DFT results

GGA-PBEsol predicts that VSnS4 [Cmmm] (on the lattice of NbSnS4) has a mean NN distance of 2.416 Å and an average distance from the V site to its 6 nearest neighbors of 2.389 Å.
GGA-PBE predicts that ordered SnS0.5Se0.5 [Pmm2, #25] (uniaxially strained by +1.5% along [001], zero transverse strain) has a mean NN distance of 2.842 Å, a distance from tin to the closest atom in its first coordination shell of 2.767 Å and a longest Sn–X distance (X = first-shell neighbor) of 3.310 Å.
GGA-PBEsol predicts that CoNiSi2 [Pmn2_1, #31] (fixed CoNiGe2 cell) has a mean NN distance of 2.317 Å and an average distance from the Si site to its 8 nearest neighbors of 2.475 Å.
GGA-PBE predicts that Cu3Al5 [Pm, #6] (-3.6% (001) biaxial strain, out-of-plane dimension fixed) has a mean NN distance of 2.565 Å, a distance from aluminum to the closest atom in its first coordination shell of 2.543 Å and a longest Al–X distance (X = first-shell neighbor) of 2.914 Å.
GGA-PBE predicts that a two-dimensional crystal of BiBr3 has a mean NN distance of 2.908 Å, a thickness excluding van der Waals radii of 3.363 Å, a lattice parameter along the a axis of 7.398 Å and an average distance from the Br site to its 2 nearest neighbors of 2.908 Å.
GGA-PBE gives Li2CdSiTe4 [I-4, #82] (applied [100]–[001] shear of +6.75%) a mean NN distance of 2.638 Å, a distance from tellurium to the closest atom in its first coordination shell of 2.533 Å and a longest Te–X distance (X = first-shell neighbor) of 2.879 Å.
GGA-PBEsol predicts that a two-dimensional crystal of NbSnS4 has a mean NN distance of 2.483 Å, a thickness excluding van der Waals radii of 2.893 Å, a lattice parameter along the a axis of 3.490 Å, a lattice parameter b of 6.408 Å and an average distance from the Nb site to its 6 nearest neighbors of 2.471 Å.
GGA-PBE gives LaZnPO [P4/nmm, #129] (+1% (100) biaxial strain, out-of-plane dimension fixed) a mean NN distance of 2.438 Å, a distance from oxygen to the closest atom in its first coordination shell of 2.376 Å and a longest O–X distance (X = first-shell neighbor) of 2.388 Å.
GGA-PBE gives ZnTe [F-43m, #216] (+2% (001) biaxial strain, out-of-plane dimension fixed) a mean NN distance of 2.712 Å, a distance from zinc to the closest atom in its first coordination shell of 2.712 Å and a longest Zn–X distance (X = first-shell neighbor) of 2.712 Å.
GGA-PBEsol predicts that Fe3P [I-4, #82] (uniaxially strained by +1% along [001], zero transverse strain) has a mean NN distance of 2.239 Å, a distance from iron to the closest atom in its first coordination shell of 2.217 Å and a longest Fe–X distance (X = first-shell neighbor) of 2.903 Å.
GGA-PBE predicts that WMoN2 [P-3m1] (+1.5% shear strain between [0001] and [1-100]) has a mean NN distance of 2.172 Å, a distance from tungsten to the closest atom in its first coordination shell of 2.168 Å and a longest W–X distance (X = first-shell neighbor) of 2.190 Å.
GGA-PBEsol gives GaAl2P2As [Imm2, #44] (applied [001]–[100] shear of +4.5%) a mean NN distance of 2.368 Å, a distance from phosphorus to the closest atom in its first coordination shell of 2.357 Å and a longest P–X distance (X = first-shell neighbor) of 2.398 Å.